Simulation summary

* LiMgCl2 (P4/mmm, #123), at 10 GPa: WC calculated E_gap 0.00 eV